DFT results

With GGA-PBEsol, we obtain for BaMg₂O₃ (space group P3̄m1) a C33 of 256.5 GPa, a C44 of 66.14 GPa, a Poisson's ratio from the Hill-averaged bulk and shear moduli of 0.285, a vL (polycrystal) of 6.063 km s⁻¹, a transverse wave speed cT in a polycrystalline solid of 3.324 km s⁻¹ and a Debye temperature from elastic constants of 472.7 K.